DFT results

S8Ti5Zr [Cmmm], under uniaxial strain of -3% in the [001] direction
functional: PBEsol
mean density of states in a window of roughly ±0.4 eV centred on E_F: 0.672 states/eV per atom
uniaxial stress (+ tensile, − compressive): -4.136 GPa

NiPtSi4Zr2 [Cmc2_1], Cmc21 atomic arrangement with 100% mixed pairs
functional: r2SCAN
mean density of states in a window of roughly ±0.4 eV centred on E_F: 0.477 states/eV per atom
relative energy E_rel (reference: Pm ordering): -9.139 meV per atom

BiLa2Te [Cmme], biaxially strained by +0.75% in the (001) plane
functional: BEEF-vdW
mean density of states in a window of roughly ±0.4 eV centred on E_F: 0.737 states/eV per atom

Ir4Pt6Ni2CuAu3 [P1], on the lattice of Co4Pt6Ni2CuAu3
functional: PBEsol
mean density of states in a window of roughly ±0.4 eV centred on E_F: 1.101 states/eV per atom

Au15Pt [P-6m2]
functional: LDA
mean density of states in a window of roughly ±0.4 eV centred on E_F: 0.335 states/eV per atom

CrCu2Pt9 [P4/mmm]
functional: LDA
mean density of states in a window of roughly ±0.4 eV centred on E_F: 1.043 states/eV per atom
spin polarisation of the electronic states near the Fermi level: 15.65 %
largest on-site spin moment: 2.130 Bohr magnetons

TaNb3W2Mo6 [Immm]
functional: SOGGA
mean density of states in a window of roughly ±0.4 eV centred on E_F: 0.523 states/eV per atom

LaO4Y2 [Cmcm]
functional: vdW-DF-cx
remark: doubtful: the average over energy may be far from the value at the Fermi level itself, and can even change the other way
mean density of states in a window of roughly ±0.4 eV centred on E_F: 0.245 states/eV per atom

C3Ge4Si6Sn [Cm], under uniaxial strain of +1.5% in the [100] direction
functional: PBEsol
mean density of states in a window of roughly ±0.4 eV centred on E_F: 0.192 states/eV per atom

TiVRh [P2/c], at 5 GPa
functional: HSE06
mean density of states in a window of roughly ±0.4 eV centred on E_F: 0.605 states/eV per atom

AgMgTe4Zn2 [Ama2]
functional: r²SCAN+SOC
mean density of states in a window of roughly ±0.4 eV centred on E_F: 0.368 states/eV per atom

S2Zr [P2_1/m], parent lattice: CmS2
functional: PBEsol
mean density of states in a window of roughly ±0.4 eV centred on E_F: 0.418 states/eV per atom

AgCu4Ga2LiS8 [Amm2]
functional: r²SCAN-L
mean density of states in a window of roughly ±0.4 eV centred on E_F: 0.672 states/eV per atom

FePt5 [Cmmm], spins alternating (110) planes
functional: PBEsol
mean density of states in a window of roughly ±0.4 eV centred on E_F: 1.045 states/eV per atom
largest on-site spin moment: 3.196 Bohr magnetons
energy relative to the ferromagnetically initialized state: -4.10 meV per Fe atom

Pd3Te8 [R-3], +0.8% uniaxial strain along [0001]
functional: PBEsol
mean density of states in a window of roughly ±0.4 eV centred on E_F: 0.505 states/eV per atom
E_strained − E_unstrained: 0.483 meV per atom
uniaxial stress (+ tensile, − compressive): 0.715 GPa

CoGaGe [Pnma], biaxially strained by -2.25% in the (001) plane
functional: r2SCAN
mean density of states in a window of roughly ±0.4 eV centred on E_F: 0.546 states/eV per atom
E_strained − E_unstrained: 8.628 meV per atom
mean biaxial stress (tension positive): -4.784 GPa

Cu4ScYZr6 [I4mm]
functional: r2SCAN
mean density of states in a window of roughly ±0.4 eV centred on E_F: 0.881 states/eV per atom

AlPt2 [Pmma], biaxially strained by +3% in the (001) plane
functional: HSE12s
mean density of states in a window of roughly ±0.4 eV centred on E_F: 0.195 states/eV per atom

GeNb2O8Zr [I-42m]
functional: revTPSS
mean density of states in a window of roughly ±0.4 eV centred on E_F: 0.484 states/eV per atom

Cu4Sb5Y2 [I4/mmm]
functional: TASK
mean density of states in a window of roughly ±0.4 eV centred on E_F: 0.271 states/eV per atom

O8TaV3 [R-3]
functional: HSE06
mean density of states in a window of roughly ±0.4 eV centred on E_F: 0.146 states/eV per atom
spin polarisation of the electronic states near the Fermi level: 100 %
largest on-site spin moment: 1.229 Bohr magnetons

Ga2InRu8Ti2Zn3 [I4/mmm]
functional: mBEEF
mean density of states in a window of roughly ±0.4 eV centred on E_F: 0.977 states/eV per atom

C5GeSi10 [P3m1], external pressure of 16 GPa
functional: HSE06
mean density of states in a window of roughly ±0.4 eV centred on E_F: 0.180 states/eV per atom

Mn7Pd9 [I4/mmm], biaxially strained by +2.4% in the (110) plane
functional: PBEsol
remark: not the ground state
mean density of states in a window of roughly ±0.4 eV centred on E_F: 0.490 states/eV per atom
spin polarisation of the electronic states near the Fermi level: -23.16 %
largest on-site spin moment: 3.927 Bohr magnetons
E_strained − E_unstrained: 11.92 meV per atom
mean biaxial stress (tension positive): 5.645 GPa